Within PET-MAD-S 1.6 (machine-learned potential), NiCu2In4 in R-3m (+1% biaxial strain in the (0001) plane) is found to have a mean atomic volume of 19.4 A^3/atom.
Within TASK, CoAl4As4Se in R3m is found to have a magnetization M of 0.30 μ_B/atom.
Within PBEsol, Ca2AuCu in P4/mmm is found to have an electrical resistivity at 300 K of 12.1 uOhm cm.
Within MACE-MPA-0 (machine-learned potential), IrPtGeSi in Pmc21 is found to have an E_form of -0.56 eV/atom.
Within PBEsol, MgGaPd2 in Fm-3m is found to have a calculated bandgap of 0.00 eV.
Within TM, LiCuIn2Te4 in I-42m is found to have an E_form of -0.38 eV/atom.
Within LDA, ZrRhAs in F-43m is found to have a hole conductivity effective mass (directional harmonic mean) of 0.369 m₀, a G_H of 64.56 GPa, a Young's modulus (Voigt–Reuss–Hill average) of 172.1 GPa, a stiffness matrix element C11 of 238.9 GPa and a stiffness matrix element C12 of 138.3 GPa.
Within HISS+SOC, YInSc2Te2 in P4mm is found to have a mean atomic volume of 26.5 A^3/atom.
HgZn4Te5 in R3m (+1.5% uniaxial strain along [1-100]) was studied in r2SCAN, where its total energy per atom referenced to zero strain equals 1.226 meV/atom and its σ (uniaxial, tension positive) equals 0.881 GPa.
Within HSE06, ScAuS2 in P3m1 is found to have a calculated lowest direct band-gap energy E_dir of 2.301 eV and a total energy with respect to the R-3m structure of 164.6 meV/atom.
KNa2P in Fm-3m was studied in HSE12, where its calculated lowest direct band-gap energy E_dir equals 1.996 eV, its hole conductivity effective mass (directional harmonic mean) equals 0.390 m₀, its G_H equals 16.11 GPa, its Young's modulus (Voigt–Reuss–Hill average) equals 40.01 GPa, its stiffness matrix element C11 equals 44.83 GPa and its stiffness matrix element C12 equals 16.35 GPa.
Within r2SCAN+rVV10, mercury(II) cyanamide in P21/c (+1.2% uniaxial strain along [001]) is found to have a maximum first-shell bond length around nitrogen of 1.280 Å and a mean lateral strain ε_lat of -0.273 %.